Crystal  Space group  System  Theory  Remark  Result
Al5Mo  #167  Zr replacing Mo (Zr_Mo), 1 of 8 replaced  PBEsol  -  substitutional energy -0.03 eV
CaPd4Ge2  P42/mnm  (001) surface, 7.7 Å film  HSE06  -  E_vac − E_F 3.97 eV
W2SeTe3  -  Mo replacing W (Mo_W) (next to 2 Se and 4 Te) in a sheet, 1 of 12 replaced  PBEsol  -  substitutional energy -0.54 eV
Mo7Ag  C2/m  Au substituting for Ag, 1 in 4  r2SCAN+SOC  -  density of states N(E) averaged over approximately E_F ± 0.4 eV 0.669 states/eV per atom
In3Zr  -  (100) slab, ~11 Å thick  PBEsol  -  density of states N(E) averaged over approximately E_F ± 0.2 eV 0.741 states/eV per atom
Ni2Pd3  #15  neutral Ni-on-Pd antisite (Ni_Pd) (next to 6 Ni and 6 Pd), calculated in a cell of 30 atoms  r2SCAN  -  density of states N(E) averaged over approximately E_F ± 0.4 eV 0.954 states/eV per atom; spin polarization P close to the Fermi level -66.89 %; net spin magnetisation per cell 16.71 μB; maximum local spin moment 1.072 μB
Zn3Cu2  #43  -  r2SCAN  -  V/N 12.8 Å³ per atom
Sn2Mg  #155  Mn replacing Mg (Mn_Mg), 1 of 8 replaced  HSE06  doubtful: it includes the strain energy of another functional's geometry  substitutional energy 0.56 eV
V6CrFe  P4/mmm  -  r2SCAN  -  R at 589 nm 62.28 %; RI at 589 nm 3.614; Im(ñ) at 589 nm 4.127; RI at 193 nm 0.611; Im(ñ) at 193 nm 2.461
Co3Rh (0001) surface  #194  4.1 Å thick  PBEsol+SOC  -  E_vac − E_F 5.09 eV
WTi5Ge2Si2 (100) surface  #65  5.3 Å thick  HSEsol  doubtful: it includes the strain energy of another functional's geometry  γ_surf 2.16 J m⁻²
Au3InSbBi (100) surface  #11  14.8 Å thick  HSE06  -  E_vac − E_F 4.17 eV